Computed values

With r2SCAN on HSE06 geometries, we obtain for Fe(i) in hexagonal gallium(III) nitride (charge +2, spin 2, about Cs symmetry, nucleus: Fe with 3 N at 1.93 to 2.08 Å and 6 Ga at 2.31 to 2.60 Å, part of the defect and with the most spin) (remark: transition-metal guests' couplings missed their lab check; the orbital term is left out, and may be large) an isotropic ⁵⁷Fe hyperfine coupling constant A_iso of -11.0 MHz and an axial component T of the ⁵⁷Fe hyperfine tensor (A∥ = a_iso + 2T) of 4.51 MHz.